## Mg2GaPN4 (#31)
DFT-r2SCAN results
theoretical least direct gap: 3.13 eV

## SrAu2SnSe4 (I222)
DFT-r2SCAN results
remark: signs depend on the cell's orientation
second-harmonic coefficient (d14): -21.2 pm/V